Calculations on adsorbed N* on the (111) facet of Cu (Fm-3m) (N in an fcc hollow at the {100}-microfaceted (A) step of unreconstructed (557), coordinated to 1 step-edge Cu and 2 terrace Cu, terrace width 12.4 Å, N spacing 7.6 Å along the step) with DFT (PBEsol) yield a height above the unrelaxed step edge of 0.96 Å, an offset from the unrelaxed step edge towards the lower terrace of -1.34 Å and a shortest N-Cu distance of 1.81 Å.